IrHf2NbO8 [Cmm2] (+2.4% uniaxial strain along [100], other dimensions held) was studied in LDA, where its calculated energy gap equals 0.39 eV.